Compound	Space group	Case	Method	Result
Sr2GeSe2S2	Ama2	at 600 K	r2SCAN+rVV10	κ_ph ∥ a 0.65 W/mK; κ_L along b 0.60 W/mK; lattice part of the thermal conductivity along c 0.65 W/mK
AgPtMg₂	Fm-3m	-	r2SCAN	energy below which phonons contribute half of the electrical resistivity at 77 K 8.7 meV
Hg₃MgSe₄	I-42m	-	r2SCAN+rVV10	lattice vibrational free energy at 50 K 20 meV atom⁻¹; lattice vibrational free energy at 100 K 11 meV atom⁻¹; lattice vibrational free energy at 200 K -21 meV atom⁻¹; lattice vibrational free energy at 298 K -64 meV atom⁻¹; lattice vibrational free energy at 600 K -239 meV atom⁻¹; lattice vibrational free energy at 1000 K -531 meV atom⁻¹
Ta₂Ba₂O₇	Imma	-	HSE06	high-frequency dielectric constant 4.25; optical refractive index 2.06; optical birefringence 0.020; reflectance in the transparent region below the gap 0.120; electronic polarizability 20.2 Å³ per formula unit